First-principles data

* monoclinic Y2RhSi2 [#12]: PBEsol volume 19.1 Å3/atom